[r²SCAN] rhombohedral Cr7Ti6 (space group R-3m): formation energy = 0.1 eV per atom